α-quartz SiO2(0001), 9.7 geminal silanols/nm², after OH → F exchange of 6.3 per nm², one impact of a neutral 50 eV Ar atom, incident along the normal, aimed at a point 0.1 Å from the highest Si atom, on a line that passes 1.10 Å from F 0.1 Å above the top and 1.50 Å from O 0.4 Å below the top, slab at 0 K, at the moment of the greatest force on the projectile by RPBE on r2SCAN geometries (remark: not checked against measurements; one trajectory, not a mean) → E_pot relative to the resting slab plus the isolated projectile 19.30 eV
Si(100)-(2×1), with one H on each dimer atom, after adding 2.5 HCl per nm², one impact of a neutral 25 eV Ar atom, normal incidence, impact line 0.89 Å from a H atom 0.8 Å below the top and 0.40 Å from a Si atom 2.1 Å below the top, slab at 0 K by r2SCAN molecular dynamics (remark: not checked against measurements; one trajectory, not a mean) → final kinetic energy of the scattered Ar atom 0.96 eV, fraction of incident energy retained by the reflected Ar 3.8 %, outgoing angle of the reflected argon atom with respect to the surface normal 14 degrees, angle between the incident and final velocities of the scattered Ar 166 degrees
HfO2 (monoclinic, (001) orientation) on SiO2 (amorphous), Hf atom (bonded to 6 O at 1.99 to 2.24 Å; 2.1 Å from the defect's centre; 1.1 Å into the monoclinic HfO2 from the interface) at an O vacancy (charge +2; 0.6 Å into the amorphous SiO2 from the interface) in a stack by PBEsol ΔSCF on HSE06 geometries (remark: atoms' shifts narrowly missed their lab check; one small model of the interface; the frozen core made Hf's shifts 21% too large in test molecules) → Hf 4f core-level shift (CLS) referenced to the mean binding energy within the m-HfO2 in the absence of the defect 1.22 eV, Hf 4f core-level shift in the initial-state approximation, referenced to the average over interior sites of defect-free m-HfO2 1.12 eV, final-state relaxation contribution to the Hf 4f BE shift relative to the average for atoms inside pristine monoclinic HfO2 0.10 eV
HfB2 in P6/mmm, Ta migration by the interstitial mechanism by RPBE on r2SCAN geometries (remark: not checked against measurements; a lower path may be missing) → migration energy in the (001) plane 1.68 eV, upper limit on the migration energy for diffusion in all three dimensions 2.47 eV, interstitial migration energy E_m along a path that never takes a substitutional site 2.47 eV
In2O3:P (Ia-3, [P] = 9.5×10²⁰ cm⁻³, 3.12% of In sites), periodically repeated neutral dopants, site with 6 O neighbors and point symmetry 2, r2SCAN lattice constants of the pristine host, no SOC by TASK on r2SCAN geometries (remark: not checked against measurements) → computed average in-gap impurity band energy relative to the VBM 0.19 eV, computed lower edge of the in-gap impurity band relative to the VBM 0.03 eV, computed in-gap impurity band maximum above the valence band edge 0.35 eV, electron filling of the in-gap dopant band 100 %, proportion of the impurity-induced gap states residing on phosphorus 0.0 %, contribution of the atoms neighboring P to the in-gap impurity band 35 %
P42/nmc tetragonal HfO2 containing 3.12% lanthanum and 3.12% phosphorus on the metal sites, fully relaxed, single Hf30LaPO64 SQS by LDA (remark: not checked against measurements; the tetragonal cell is distorted, and is tetragonal only on average) → pseudocubic short-axis length 5.024 Å, second-longest pseudocubic lattice parameter 5.034 Å, max(a_pc, b_pc, c_pc) 5.122 Å
bare monoclinic-phase HfO2 (001) substrate, surface Hf atom (bonded to 4 O, and to Cl of the adsorbate; 0.9 Å below the adsorbate-free surface's top heavy atom) beside intact adsorbed SiMe3Cl, surface concentration Γ = 0.95 nm⁻² by r2SCAN on r2SCAN+rVV10 geometries (remark: the surface is metastable, as it has a lower form; at best metastable, as a reacted form is lower; a bond of the surface opens) → Hf Bader charge (ground state) 2.51 e, q_Bader(Hf) with the core hole (hole charge included) 2.65 e
HI_ad → H_ad + I_ad on WSi2(112) (tetragonal, Si termination, preadsorbed F at 14.5 nm⁻²), periodic surface cell of 1.24 square nanometres by harmonic transition-state theory on optB88-vdW//rev-vdW-DF2 (remark: the same calculation in rev-vdW-DF2 missed its lab check on clean surfaces' barriers; the surface itself rearranges; the layer rearranges into a lower form than its reference; the layer has a lower arrangement that the search missed; counts from the reactant's rearranged layer; the top may be too high, as its layer is in a higher form than the reactant's; may include a further rebuilding of the surface) → 200 °C forward rate constant, log10(k/s⁻¹) 5.1, 300 °C forward rate constant, log10(k/s⁻¹) 6.2, 400 °C forward rate constant, log10(k/s⁻¹) 7.0
uncoated Cu2O(111) substrate, ordered monolayer of the carboxylic acid C8H8O2 (R-COOH → RCOO* + H*, R = benzyl, H* on a surface anion) by BEEF-vdW on rev-vdW-DF2 geometries (remark: not checked against measurements; a non-stoichiometric surface may be more stable; a small difference, which magnifies errors; at one density or more, not every molecule is bonded to the surface; at one density or more, protons moved, so the layer isn't quite the equation's product; at one density or more, includes a rearrangement of the surface) → reaction energy ΔE_r per molecule inserted into the monolayer (from 3.23 to 4.84 molecules/nm², negative if downhill) -0.4 eV
a Ga dangling bond (backed by two Sb and one O) near the interface of Al2O3 on Ga-terminated GaSb(001), 0.2 Å into the GaSb from interface 1, the upper cation-terminated (001) face of GaSb against Al2O3, total charge +1, reaction: Ga-H + H on an anion → bare Ga + H2 by HISS (remark: one path at one site in one model; not checked against measurements) → E(TS) − E(neutral DB) − E(H2, gas) − E(hole at GaSb VBM) 0.00 eV, final-state energy relative to the isolated neutral dangling bond, gas-phase H2 and a hole at the GaSb VBM -0.33 eV
bare InAs(110), surface In atom (bonded to 3 As, and to N of the adsorbate; 0.3 Å below the adsorbate-free surface's top heavy atom; one of 2 alike) beside the adsorbed product of the step N2H4 → NHNH2* + H* (N2H4 dissociates at a bond to H), coverage 0.64 per nm² by HSE06 ΔSCF on r2SCAN+rVV10 geometries (remark: its lab check passed, but had no case like this; its calibration, in a metal, may not carry over; the product may have lower forms) → In 3d5/2 binding energy (referenced to the vacuum level of the adsorbate-free surface, calibrated to one measured line) 448.94 eV
CoSi2, open [11-2] step on the (111) surface, CaF2-type, no reconstruction, terrace ending in a complete Si-Co-Si sandwich, step one layer high, (597) vicinal, terrace width 13.2 Å, next-lowest-energy PBEsol edge termination at intermediate chemical potentials, lowest coordination 5 (Si), stoichiometric, mean over Si with CN 6 (cutoff 2.76 Å) by PBEsol → outward relaxation perpendicular to the vicinal surface relative to the bulk-terminated position -0.14 Å, average relative bond-length change Δd/d_bulk -2.1 %
layered hexagonal (held flat) AlN with In on 8.33% of the cation sites and Lu on 8.33% of the cation sites, stress-free, one quasi-random Al40In4Lu4N48 cell by r2SCAN+rVV10 → average effective coordination number of Al 4.4, average bond distance of Al to its bonded neighbors 1.958 Å, average effective coordination number of In 4.9, average bond distance of In to its bonded neighbors 2.149 Å, average effective coordination number of Lu 4.8, average bond distance of Lu to its bonded neighbors 2.167 Å
the reaction SiHCl3* → SiCl3* + H* on Si-terminated MnP-type RhSi(011) (axes b < a < c) precovered with 7.6 Cl per nm², 1.58 nm² cell by RPBE//rev-vdW-DF2 (remark: the layer rearranges into a higher form than its reference, and a lower one may exist) → transition-state level on the energy profile, with the gas-phase reactant as zero 2.78 eV
InGaZnO4 (R3m) with Te on 11.1% of the Ga sites (1.4×10²¹ cm⁻³), crystal with Ga and Zn in separate layers, periodic array of neutral dopants, at the undoped r2SCAN lattice, site symmetry m, no spin-orbit coupling by TASK on r2SCAN geometries (remark: not checked against measurements; another form is close in energy, and other methods may prefer it) → total magnetic moment per dopant 1 μ_B, Te magnetic moment 0.53 μ_B, spin magnetic moment on the atoms coordinating Te 0.25 μ_B
gaseous PtI2, name: platinum diiodide by binary-encounter-Bethe (BEB) theory on G0W0 levels//ωB97X-D3(BJ) (remark: not checked against measurements) → total electron-impact ionization cross section at 70 eV 17.5 Å², total electron-impact ionization cross section at 100 eV 16.3 Å², total electron-impact ionization cross section at 200 eV 12.3 Å², total electron-impact ionization cross section at 500 eV 6.99 Å², total electron-impact ionization cross section at 1000 eV 4.18 Å²
N2OSi2 in Cmc2_1, no. 36, C–N complex (C_{N}–N_{O}), charge +1, spin 1/2, about C1 symmetry, nucleus: O with 2 Si at 1.61 to 1.62 Å, 4.95 Å from the atom with the most spin by r2SCAN on HSE06 geometries → nuclear quadrupole coupling constant of ¹⁷O -5.05 MHz, site spin magnetisation (Voronoi-cell integration) 0.001 electrons
a-WO3, reaction W-O + H2O → W-OH + H-O of one molecule with one W-O bond, typical site: r(W–O) = 1.69 Å, attacked W bonded to 5 O, leaving O bonded to 1 W by PBE0-D3(BJ) on r2SCAN+rVV10 geometries (remark: a learned potential made the glass; its cells are open ones, with large voids; the attacked bond doesn't fully break) → computed E_LUMO − E_HOMO at Γ for the TS cell 4.21 eV, computed E_g (supercell, Γ, product state) 4.54 eV
the reaction CH3CH2I* → CH2CH2I* + H* on Ir(111) precovered with 4.8 I per nm², 1.03 nm² cell by harmonic transition-state theory on rev-vdW-DF2 (remark: this method missed its lab check on clean surfaces' barriers; the layer rearranges into a higher form than its reference, and a lower one may exist) → 200 °C forward rate constant, log10(k/s⁻¹) 3.2, 300 °C forward rate constant, log10(k/s⁻¹) 4.7, 400 °C forward rate constant, log10(k/s⁻¹) 5.8, log₁₀(k_−1/s⁻¹), reverse step, per site with θ = 1 for each reacting adsorbate, T = 300 °C 5.3, log10 γ (reaction probability per gas-phase collision with the surface, no blocking by the layer, 300 °C) -7.2
cubic O3Sc2 in Ia-3, no. 206, Li at the Sc position, 8a site, CN = 6 (O), d_avg = 2.12 Å by DD-RSH-CAM (remark: the host's gap may be too wide) → (3+/2+) defect level above the top of the valence band 1.07 eV, (3+/2+) defect level below the bottom of the conduction band 6.21 eV, (2+/−) defect level above the top of the valence band 1.98 eV, (2+/−) defect level below the bottom of the conduction band 5.30 eV, (−/2−) defect level above the top of the valence band 2.20 eV, (−/2−) defect level below the bottom of the conduction band 5.08 eV
a shorted capacitor of polar (Pca21) ZrO2 (001) between Ti-ended TiN(111) electrodes, 8 cation planes thick, rock-salt TiN strained to fit the film, abrupt single-domain model, polarization counted from cubic fluorite, with 1/2 O removed for each outermost cation at its top interface, polarized toward the top interface, planes counted from the interface that the polarization points away from by r2SCAN+rVV10 (remark: not checked against measurements) → layer-averaged cation Bader charge (cation layer 1) 2.20 e, layer-averaged cation Bader charge (cation layer 2) 2.67 e, layer-averaged cation Bader charge (cation layer 3) 2.68 e, layer-averaged cation Bader charge (cation layer 4) 2.68 e, layer-averaged cation Bader charge (cation layer 5) 2.68 e, layer-averaged cation Bader charge (cation layer 6) 2.66 e
amorphous 1:2:1 indium-gallium-zinc oxide, Ga atom (bonded to 4 O; to 5 O without the defect; 2.38 Å from the defect) at interstitial H (charge +1; as a hydroxyl; nearest metals Ga at 2.3 Å, Ga at 2.4 Å, In at 2.8 Å, Ga at 2.9 Å and In at 3.0 Å) by r²SCAN (remark: such values missed their lab check; a learned potential made the glass; includes a lasting rearrangement of the glass) → gallium-71 quadrupolar coupling C_Q 9.8 MHz, quadrupolar asymmetry 0.19
NTa2 in P-3m1, no. 164, free-standing (10-10) slab, 0.71 nm thick,, 8 atomic planes, both surfaces truncated at the Ta plane 0.89 Å above the next Ta plane, current in the [0001] direction at 300 K by RPBE on rescaled r2SCAN geometries (remark: not checked against measurements; functionals differ widely on its moments) → width-normalised ballistic conductance for a chemical potential shift of -0.2 eV 6.44 G₀/nm, width-normalised ballistic conductance for a chemical potential shift of -0.1 eV 7.45 G₀/nm, width-normalised ballistic conductance for a chemical potential shift of +0.1 eV 6.01 G₀/nm, width-normalised ballistic conductance for a chemical potential shift of +0.2 eV 6.35 G₀/nm
gaseous Al3Dy(Me)12, from the crystal with space group P21/c, 8 formula units per primitive cell by rev-vdW-DF2 → total dipole moment 0.01 D, d_avg(Al–C) 2.040 Å, d_avg(Dy–C) 2.511 Å, mean bridged Al-Dy distance 3.063 Å